{"formula": "alpha-GaN", "case": "substitutional B impurity at the Ga site paired with the Ga self-interstitial, charge 0, Cs symmetry, local vibrational mode: the 2nd highest of 4, mostly of atoms other than the defect's B", "xc": "r2SCAN", "harmonic wavenumber shift Δν for ¹⁵N-for-¹⁴N substitution at one nitrogen atom 1.32 Å from the defect's boron [1/cm]": -17.9}